First-principles data

Mo$_{2}$SnGe (R3m, rhombohedral) / r2SCAN / mass density: 9.296 g/cm³ / ⟨d$_{NN}$⟩: 2.677 angstrom / length of lattice vector a: 3.096 angstrom / c: 24.74 angstrom / mean distance between the germanium site and the 6 closest atoms: 2.625 angstrom
CaInVF$_{6}$ (P312, trigonal), uniaxially strained by +1% along [0001] / HSE06 / magnetic moment: 0.2 Bohr magnetons per atom
potassium uranate (Cmmm, orthorhombic) / PBEsol (remark: doubtful) / average electron effective mass: 7.39 mₑ
NiCl3 (R-3) / rev-vdW-DF2 / mass density: 3.352 g/cm³ / ⟨d$_{NN}$⟩: 2.285 angstrom / length of lattice vector a: 5.842 angstrom / c: 16.60 angstrom / mean distance between the nickel site and the 6 closest atoms: 2.286 angstrom
K2GeClBr5 (I4mm) / HSE06 / calculated electronic band gap: 2.0 eV
Mn$_{2}$CrSe$_{4}$ (P-42m, tetragonal), same cell size and shape as Cu$_{2}$CrSe$_{4}$ / LDA (remark: doubtful) / magnetic moment: 0.5 Bohr magnetons per atom
C$_{4}$H$_{5}$NO$_{4}$S (P-1, triclinic), +1% equibiaxial strain in (100) / HISS / calculated E$_{g}$^dir: 5.471 eV
La$_{4}$CoBi$_{2}$ (I4/mmm, tetragonal) / PBEsol / bulk modulus B: 55 GPa